The band of the symmetric C-H stretch of CH2 bonded to C and O (mixed with the symmetric C-H stretch of CH3 bonded to C; one mode per cell) at the reacting site after the step O-H* + SiMe3(OEt) → O-SiMe2(OEt)* + CH4 on amorphous SiO2 with 4.1 OH/nm² (in-plane cell area of 1.5 nm²) was studied in r²SCAN+rVV10 (remark: not checked against measurements; one small patch, and a learned potential made the glass; the product may have lower forms), where its surface-normal component of the infrared intensity per cell equals 0.4 km/mol.